W(110) (clean surface), reaction Mo(CO)6 → Mo(CO)5* + CO* at a full inhibitor layer of 2,2,6,6-tetramethyl-3,5-heptanedione (enol) (bound by Hthd → C11H19O2* + ½ H2; 1.3 per nm²), in-plane cell area 1.48 nm², pressure of the gas 10 Pa
functional: transition-state theory on r2SCAN+rVV10
remark: not checked against measurements; from a constrained structure, not a true saddle; the rate leaves out the wait in a deeper state, so may be far too fast; the top may be a constrained point on the way into the layer; with estimated vibrations
log k_b (base 10, backward reaction, s⁻¹) at 250 °C: -29.7
log10 of the reactive uptake coefficient at 250 °C: -11.5